{"compound": "Ga4PBi2Sb", "space_group": "I-42m", "system": "under 0.5 GPa", "method": "r²SCAN", "mean atomic volume [A^3/atom]": 27.6}